First-principles data

We ran PBEsol on Rh5Cr [P-62m, no. 189] and found that its density of states within about 0.2 eV of the Fermi energy is 1.131 states/eV per atom, its arithmetic mean of the Voigt and Reuss shear moduli is 131.5 GPa, its E_VRH is 343.8 GPa, its elastic modulus C11 is 496.8 GPa, its elastic modulus C12 is 198.7 GPa and its elastic modulus C13 is 182.7 GPa.
We ran r²SCAN on ZnCd4S5 [I-4, no. 82] and found that its cell parameter a is 9.130 Å and its c-axis length is 5.791 Å.
We ran WC on the (11-20) facet of CrLaAs2 [R-3m, no. 166] (thickness t = 6.0 Å) and found that its work function is 3.40 eV.
When Ge substituting for O (site 3 of 4) in TaVO5 [Pnma] (1 in 20) is calculated with r²SCAN, the total spin moment per cell is 2 μ_B.
When the (100) facet of Bi2Ca2Sr2S [I4/mmm, no. 139] (thickness t = 5.2 Å) is calculated with HSE12, the electron affinity is 2.07 eV.
We ran r²SCAN on a Cd_{Zn} center in SnZnCu2O4 [C2/m, no. 12] (on 1 of 4 sublattice sites) and found that its energy of substitution is 0.77 eV.
When SrSn2Te3 [P-3m1] is calculated with HSE06, the formation energy per atom is -0.79 eV atom⁻¹.
When the (100) facet of AgRaSF [P4/nmm, no. 129] (thickness t = 4.3 Å) is calculated with HSE06, the calculated bandgap energy is 2.00 eV.
When V3C2Si [P6_3/mmc, no. 194] is calculated with LDA, the density of states within about 0.4 eV of the Fermi energy is 0.697 states/eV per atom.
When an In_{Ge} center (site 2 of 3) in IrGe4 [P3_121, no. 152] (on 1 of 24 sublattice sites) is calculated with HSE06, the density of states within about 0.4 eV of the Fermi energy is 0.190 states/eV per atom.
When ZnAuMg2Ba [I4mm, no. 107] is calculated with PBEsol, the formation energy per atom is -0.37 eV atom⁻¹.
We ran Hartree-Fock on a Sn_{Fe} center (site 2 of 2) in angelellite (Fe4As2O11) [P-1, no. 2] (on 1 of 8 sublattice sites) (remark: not the ground state) and found that its total spin moment per cell is 34 μ_B.